First-principles data

V_O+Cl near the SiO₂-on-Si₃N₄ interface, 0.2 Å into the a-Si₃N₄ from interface 1 by HISS (remark: one site in one model; a metastable level in HSE06; the defect moves or rebonds away from this site; the same calculation in HSE06 missed its lab check) -> transition level above valence band of amorphous Si3N4 (0/-1) 2.02 eV